Computed values

Within DFT-r2SCAN, Rb3 S2 Se4 Y3 (Cmcm) is found to have a calculated band gap E$_{g}$ of 2.52 eV.
Within DFT-HSE06, silver indium fluoride (Ag$_{3}$InF$_{6}$) (R-3) is found to have a calculated band gap E$_{g}$ of 2.70 eV.